Calculated properties

When Pb3Si2C (I-4m2) is calculated with DFT (LDA), the volume is 25.0 Å3/atom.

When SrFe2HfO6 (R3, No. 146) is calculated with mBJ, the largest atomic spin magnetic moment is 4.027 Bohr magnetons.

We ran DFT-PBE on a neutral Cu vacancy in Ba2LaCu2TaO8 (P4/mmm) (28-atom cell, from the pure elements) (remark: doubtful: it includes the strain energy of another functional's geometry) and found that its formation energy is 1.50 eV.

When Ca4CTeI2(010) (C2/m, No. 12) (6.2 Å slab) is calculated with DFT-PBEsol, the electron affinity χ is 2.25 eV.

When tantalum nitride (TaN) (P63/mmc, No. 194) is calculated with DFT (r2SCAN), the density of electronic states g(E) within roughly 0.2 eV on either side of the Fermi level is 0.243 states/eV per atom and the average Fermi velocity is 4.996 10⁵ m/s.

When platinum incorporated on the silver sublattice in AgCuIn4 (I422, No. 97) (site fraction 1/4) is calculated with rSCAN, the density of electronic states g(E) within roughly 0.4 eV on either side of the Fermi level is 0.350 states/eV per atom.

In experiments on bulk SnTe (NaCl type, Fm-3m), the band gap is 0.18 eV (300 K). We ran DFT (LDA) on rock salt tin telluride(001) (9.6 Å slab) and found that its calculated energy band gap is 0.15 eV.

We ran DFT-PBE on antimony incorporated on the tellurium sublattice (site 1 of 4) in ordered W0.25Mo0.75STe (P3m1, No. 156) (site fraction 1/12) (remark: doubtful: it includes the strain energy of another functional's geometry) and found that its substitution energy E_sub is 0.98 eV.